Ta2MnOs [Fm-3m]
functional: r2SCAN
maximum local moment m_max: 1.29 Bohr magnetons
net magnetization: 0.00 T
modulus of the electron spin polarization P(EF): 0.00 %
energetic preference for ferromagnetism over the lowest-lying alternative ordering: -27 meV per magnetic atom

Nd3Au3Bi4(110) surface [I-43d, #220]
functional: band alignment in G0W0 (on r2SCAN's bands)
remark: about 0.3 eV less on a face of like energy; 4f levels left out
G0W0 ionization potential: 4.97 eV
EA (G0W0): 4.26 eV
G0W0 valence band offset (hole barrier) from GaAs at the most stable surface: -0.77 eV
G0W0 limiting barrier height from GaAs: -0.77 eV

LiTi2S4(20-1) surface [C2/m, #12]
functional: r2SCAN
vacuum work function: 5.01 eV

G-type lanthanum pyrosilicate
functional: r2SCAN
electronic contribution to the dielectric constant: 3.22
lowest optical phonon frequency at Γ: 61 cm-1
wavenumber of the highest vibrational mode at the Brillouin zone center with TO–LO splitting: 1123 cm-1

Nb4Au(01-15) surface [R-3m, #166]
functional: r2SCAN
surface energy: 1.98 J/m^2

Ti8ON3 [C2/m, #12]
functional: r2SCAN+rVV10
calculated density: 5.00 g/cm³
energy above the convex hull of competing phases: 20 meV per atom
cohesive energy Ec: 6.33 eV atom⁻¹
total density of states (TDOS) at EF: 0.86 per eV per atom

KGd(CO3)2(01-11) surface [P3m1, #156]
functional: r2SCAN
remark: perhaps lowered by a distortion
surface energy: 0.45 J/m^2

CaAg2Te2 [Pnma, #62]
functional: r2SCAN+rVV10
calculated density: 6.28 g/cm³
energy above the convex hull of competing phases: 114 meV per atom
cohesive energy Ec: 3.42 eV atom⁻¹

M-type gadolinium orthotantalate [C2/c, #15]
functional: r2SCAN
lowest optical phonon frequency at Γ: 105 cm-1

PbAc4Se3 [I4/mmm, #139]
functional: r2SCAN+rVV10
elongation of the equilibrium crystal shape: 1.06
equilibrium crystal shape (ECS) flatness: 1
area-weighted mean surface energy from the Wulff construction: 0.683 J/m^2
nanoparticle formation energy (size 5 nm): -1.638 eV atom⁻¹

Na2Mo3Te3O16 [C2], (100) surface, atoms: as cut, against: water
functional: band alignment in G0W0 (on r2SCAN's bands)
G0W0 ionization potential: 8.53 eV
EA (G0W0): 4.31 eV
CBM energy above the H⁺/H₂ redox level at pH 7 (G₀W₀): -0.28 eV
hole driving force for water oxidation (G0W0, pH 7): 3.28 eV
minimum band-edge margin for straddling the water redox potentials at neutral pH at the G₀W₀ level: -0.28 eV

Hf2V3Co [P63/mmc, #194]
functional: r2SCAN
maximum local moment m_max: 0.63 Bohr magnetons
net magnetization: 0.03 T
modulus of the electron spin polarization P(EF): 8 %
energetic preference for ferromagnetism over the lowest-lying alternative ordering: 10 meV per magnetic atom

NbBO4 [I41/amd]
functional: r2SCAN
electron polaron level depth (E_CBM − ε_pol): 0.59 eV
stabilization energy due to electron self-trapping: 0.18 eV

Eu2ZnSn3(10-14) surface [P63/mmc, #194]
functional: r2SCAN
remark: on (10−14), next to Eu and Zn
r2SCAN E_act for H2_ads dissociation: 0.27 eV
r2SCAN activation energy for H2 dissociation from the gas phase: 0.129 eV
transition-state (TS) energy for H2 splitting at the r2SCAN level: 0.13 eV

YTi2O5 [Pmn21, #31]
functional: r2SCAN+U
net magnetization: 0.00 μB per atom

CaGd2O4 [Pnma]
functional: r2SCAN
maximum local moment m_max: 6.85 Bohr magnetons
net magnetization: 0.00 T
energetic preference for ferromagnetism over the lowest-lying alternative ordering: -4 meV per magnetic atom

Sc4Ni3Rh [Pmmm, #47]
functional: r2SCAN
net magnetization: 0.00 μB per atom

Zr6Ga2C [P21/c, #14]
functional: r2SCAN
bulk elastic modulus: 107 GPa

LuMoO4 [C2/c, #15]
functional: r2SCAN
average volume per atom: 11.7 Å^3/atom

DyAsTe [Pnma], (101) surface
functional: HSE06, as a correction to r2SCAN+rVV10
remark: 4f levels left out
HSE06 E_vac − E_VBM at the most stable surface: 4.29 eV
electron affinity χ calculated with HSE06: 3.70 eV

Ta5Ge3B [P63/mcm]
functional: r2SCAN
calculated density: 13.81 g/cm³
energy above the convex hull of competing phases: 12 meV per atom
cohesive energy Ec: 6.90 eV atom⁻¹
total density of states (TDOS) at EF: 0.43 per eV per atom

MgO [Fm-3m]
functional: r2SCAN
net magnetization: 0.00 μB per atom

Ca3SnV4(PO4)8 [Cm, #8]
functional: r2SCAN+U
bulk elastic modulus: 73 GPa

YGe3 [Pm-3m]
functional: r2SCAN
bulk elastic modulus: 79 GPa